Calculated properties

When the La-Au-Sn compound LaAuSn (P63mc) (+2% biaxial strain in the (0001) plane) is calculated with DFT (r2SCAN), the out-of-plane strain normal to (0001) is -2.773 %.

When the Fe-Co compound Fe2Co (I4/mmm) (at 16 GPa) is calculated with DFT (r2SCAN), the cell parameter a is 2.770 angstrom, the cell parameter along the c axis is 8.393 angstrom, the D_calc is 8.802 g/cm3, the mean nearest-neighbour (NN) spacing is 2.394 angstrom, the min. Co–1NN distance is 2.394 angstrom and the distance from cobalt to the furthest atom in its first coordination sphere is 2.394 angstrom.